{"compound": "ordered Ga₀.₄Al₀.₆As₀.₄Sb₀.₆", "space_group": "R3m, No. 160", "method": "HSE", "calculated bandgap energy [eV]": 0.47}